Calculated properties

* luzonite AlAs4Ga3 (P-43m), Sc replacing Al, an ordered alloy: hybrid DFT (HSE06) dNN(Sc–As) at q = 0 2.60 Å, displacement of Sc from the lattice site in charge state 0 0.02 Å